We ran PET-OMAD-S (machine-learned potential) on PtAu (space group #166) (+1.6% biaxial strain in the (0001) plane) and found that its E_strain is 6.186 meV/atom and its avg. in-plane stress (+ = tension) is 3.585 GPa.
When Pb2TiTaO6 (space group #123) (+1.6% uniaxial strain along [110]) is calculated with MACE-MPA-0 (machine-learned potential), the E_strain is 1.960 meV/atom and the uniaxial stress σ (positive in tension) is 2.969 GPa.
We ran r2SCAN+D3(BJ) on spinel ZnSc2O4 (+2% biaxial strain in the (001) plane) and found that its E_strain is 7.075 meV/atom and its avg. in-plane stress (+ = tension) is 4.747 GPa.
We ran GGA-PBEsol on Ti2VTa2C5 (space group #166) (-1.5% biaxial strain in the (0001) plane) and found that its E_strain is 9.142 meV/atom and its avg. in-plane stress (+ = tension) is -9.876 GPa.
When a free-standing 2D crystal of MoSTe (-1% uniaxial strain along a shortest lattice vector) is calculated with GGA-PBE, the E_strain is 1.123 meV/atom and the σ2D (uniaxial, tensile positive) is -1.047 N/m.
When Sr2TiNbO6 (space group #123) (+1.5% shear strain between [110] and [001]) is calculated with CHGNet 0.3.0 (machine-learned potential), the E_strain is 0.423 meV/atom and the shearing stress is 0.718 GPa.
We ran r2SCAN+D3(BJ) on zinc-blende ZnS (space group F-43m) (+1% uniaxial strain along [110]) and found that its E_strain is 0.483 meV/atom and its uniaxial stress σ (positive in tension) is 0.986 GPa.
We ran vdW-DF-cx on Ru4Ge3Sn (space group R3) (+2.4% biaxial strain in the (0001) plane, other dimensions held) and found that its E_strain is 20.94 meV/atom and its avg. in-plane stress (+ = tension) is 8.559 GPa.
We ran PBE+D3 on zincblende aluminum arsenide (space group #216) (-3% biaxial strain in the (001) plane, other dimensions held) and found that its E_strain is 22.06 meV/atom and its avg. in-plane stress (+ = tension) is -5.323 GPa.
When SnSi3 (space group P-4m2) (+2% biaxial strain in the (110) plane) is calculated with r2SCAN meta-GGA, the E_strain is 8.002 meV/atom and the avg. in-plane stress (+ = tension) is 2.684 GPa.
When AuAgHg2 (space group #25) (-2.25% biaxial strain in the (001) plane, other dimensions held) is calculated with PET-OMAD-S (machine-learned potential), the E_strain is 13.60 meV/atom and the avg. in-plane stress (+ = tension) is -5.594 GPa.
We ran MACE-MPA-0 (machine-learned potential) on ordered AlP0.25As0.75 (space group #38) (+1.8% shear strain between [001] and [010]) and found that its E_strain is 1.157 meV/atom and its shearing stress is 0.908 GPa.
When MnFe2 (space group #69) (+4.5% shear strain between [001] and [100]) is calculated with MEAM (force field), the E_strain is 6.758 meV/atom and the shearing stress is 4.044 GPa.
When O3-sodium cobalt oxide (space group #166) (+3% uniaxial strain along [1-100]) is calculated with GGA-PBEsol, the E_strain is 6.925 meV/atom and the uniaxial stress σ (positive in tension) is 8.186 GPa.
We ran GGA-PBEsol on AgInW2O8 (silver indium tungstate) (space group #13) (-2.4% biaxial strain in the (001) plane) and found that its E_strain is 8.945 meV/atom and its avg. in-plane stress (+ = tension) is -4.481 GPa.
When a free-standing 2D crystal of MoSeTe (+1.2% biaxial strain in its plane) is calculated with Stillinger-Weber (force field), the E_strain is 3.499 meV/atom and the average in-plane stress (tensile positive) is 1.332 N/m.
When CsAlO2 (cesium aluminate) (space group #227) (-1% biaxial strain in the (001) plane) is calculated with GGA-PBE, the E_strain is 1.014 meV/atom and the avg. in-plane stress (+ = tension) is -0.959 GPa.
We ran PBE+D3(BJ) on Li4BaN2 (space group #141) (+0.5% biaxial strain in the (110) plane) and found that its E_strain is 0.213 meV/atom and its avg. in-plane stress (+ = tension) is 0.452 GPa.
When SnSi4Ge5 (space group R3m) (-1% biaxial strain in the (0001) plane) is calculated with MACE-MPA-0 (machine-learned potential), the E_strain is 1.994 meV/atom and the avg. in-plane stress (+ = tension) is -1.401 GPa.
We ran MACE-MPA-0+D3(BJ) (machine-learned potential) on 4H-gallium selenide (+1% uniaxial strain along [11-20], other dimensions held) and found that its E_strain is 0.683 meV/atom and its uniaxial stress σ (positive in tension) is 0.873 GPa.
When zincblende zinc telluride (+1.5% biaxial strain in the (001) plane, other dimensions held) is calculated with MACE-MPA-0 (machine-learned potential), the E_strain is 4.048 meV/atom and the avg. in-plane stress (+ = tension) is 1.396 GPa.
We ran r2SCAN meta-GGA on CaSrNF (space group #160) (-0.5% biaxial strain in the (0001) plane) and found that its E_strain is 0.520 meV/atom and its avg. in-plane stress (+ = tension) is -0.800 GPa.
When CuAlAsCl (space group R3m) (+2.4% biaxial strain in the (0001) plane) is calculated with PET-OMat-S (machine-learned potential), the E_strain is 8.593 meV/atom and the avg. in-plane stress (+ = tension) is 2.447 GPa.
When α-Ga2O3 (space group R-3c) (-0.75% uniaxial strain along [1-100]) is calculated with GGA-PBEsol, the E_strain is 0.512 meV/atom and the uniaxial stress σ (positive in tension) is -2.083 GPa.
We ran PBE+D3(BJ) on ordered PtS0.5Se1.5 (space group #10) (-3% uniaxial strain along [010]) and found that its E_strain is 7.404 meV/atom and its uniaxial stress σ (positive in tension) is -4.048 GPa.
When wurtzite aluminum antimonide (+1% biaxial strain in the (0001) plane, other dimensions held) is calculated with GGA-PBE, the E_strain is 2.210 meV/atom and the avg. in-plane stress (+ = tension) is 1.183 GPa.
We ran PET-OMAD-S (machine-learned potential) on half-Heusler TiPtGe (+2.4% uniaxial strain along [001]) and found that its E_strain is 3.262 meV/atom and its uniaxial stress σ (positive in tension) is 2.611 GPa.
When Ca2Ag3Ga3 (space group #6) (-3% biaxial strain in the (010) plane) is calculated with PET-OMat-S (machine-learned potential), the E_strain is 8.920 meV/atom and the avg. in-plane stress (+ = tension) is -2.366 GPa.
We ran PET-OMat-S (machine-learned potential) on ZrNb2MoN4 (space group #8) (+1% biaxial strain in the (100) plane) and found that its E_strain is 3.257 meV/atom and its avg. in-plane stress (+ = tension) is 4.377 GPa.
We ran rigid-ion Morse (force field) on rutile tin dioxide (+2.4% shear strain between [001] and [100]) and found that its E_strain is 2.709 meV/atom and its shearing stress is 3.000 GPa.
We ran Buckingham (force field) on TiO2 (titanium dioxide) (space group #227) (-1.6% uniaxial strain along [001]) and found that its E_strain is 0.301 meV/atom and its uniaxial stress σ (positive in tension) is -0.230 GPa.
We ran GFN1-xTB (tight binding) on CuPt-ordered InP0.5As0.5 (space group #160) (+2% biaxial strain in the (0001) plane, other dimensions held) and found that its E_strain is 8.851 meV/atom and its avg. in-plane stress (+ = tension) is 2.498 GPa.